MgP$_2$ (Pna2$_1$), keeping the HgP$_2$ lattice / r2SCAN meta-GGA / average distance from each atom to its closest neighbor: 2.293 Å / avg. NN distance at the Mg site (4 neighbors): 2.573 Å
Ti$_2$SiC (P4/mmm), +1% [100] uniaxial strain, lateral dimensions fixed / r2SCAN meta-GGA / average distance from each atom to its closest neighbor: 2.373 Å / shortest C nearest-neighbour distance: 2.373 Å / distance from carbon to the furthest atom in its first coordination sphere: 2.383 Å